Simulation summary

compound	space group	system	theory	remark	result
ZrAg2In	P4mm	(110) surface, 4.5 Å film	GGA-PBEsol	-	surface energy σ 1.20 J/m2
Zn3Zr2	Fdd2	(100) face, 9.3 Å slab	optPBE-vdW	-	calculated VBM–CBM gap 0.00 eV
W2S2SeTe	P3m1	As_Te (site 2 of 2), 1/6 substitution	HSE06 hybrid DFT	-	calculated energy gap between occupied and unoccupied states 0.000 eV
PdNi2B	Cmcm	Cl substituting for B, 1 in 6	BEEF-vdW	-	D(E) averaged from about 0.4 eV below to about 0.4 eV above EF 0.874 states/eV per atom
Pd3Hf	R-3m	(0001) face, 11.5 Å slab	DFT-LDA	-	workfunction 5.25 eV
InNbTi2	Cmcm	-	AM05	-	D(E) averaged from about 0.2 eV below to about 0.2 eV above EF 1.012 states/eV per atom
CaMgScIn	F-43m	Cd substituting for Mg, 1 in 8	rev-vdW-DF2	-	D(E) averaged from about 0.4 eV below to about 0.4 eV above EF 0.675 states/eV per atom
PdCu2Se4	Imma	neutral Se-on-Pd antisite, 28-atom cell, from the pure elements	HSE06 hybrid DFT	doubtful: it includes the strain energy of another functional's geometry	formation enthalpy 1.98 eV
ordered Cd0.8Zn0.2S	Imm2	-	Stillinger-Weber (force field)	-	bulk modulus B 63 GPa
SnGeB4O6F4	Cm	-	r2SCAN+rVV10	-	E_f -2.54 eV per atom
CuNiV2	P4/mmm	(110) face, 3.5 Å slab	HSE06 hybrid DFT	-	workfunction 4.04 eV
GaLa	C2/c	-	HSE06 hybrid DFT	-	D(E) averaged from about 0.4 eV below to about 0.4 eV above EF 0.706 states/eV per atom